rigid-ion Morse (force field) predicts that CuAlSn$_2$O$_6$ (R3) has a bulk modulus K of 164 GPa.

RPBE gives ordered Hf$_{0.5}$Ti$_{0.5}$O$_2$ (Pnc2) (biaxial ε$_∥$ = -1.2%, (001) plane) a ΔE vs. the undeformed cell of 3.714 meV/atom and a half-trace of the in-plane stress tensor (compression negative) of -3.912 GPa.